First-principles data

Q: What does PET-MAD-S 1.6 (machine-learned potential) give for Ga4AlP2N2Sb in Imm2 (remark: doubtful: the cell and its end members may not have kept one structure)?
A: The mixing energy relative to Ga₄AlP₄Sb and Ga₄AlN₄Sb in the Imm2 structure is 87.36 meV/atom.